PdTlF3 (space group Pm-3m), Va_F^{×} defect, 40-atom supercell
functional: DFT-PBEsol
electronic density of states near the Fermi level (within about 0.4 eV): 0.288 states/eV per atom

Ga2InAlAs4 (space group P-42m)
functional: DFT-PBEsol
ω_max(Γ) of the simulation cell: 348.4 1/cm
energy of mixing ΔE_mix (reference states: AlGa3As4 and AlIn3As4, both in space group P-43m): 11.85 meV atom⁻¹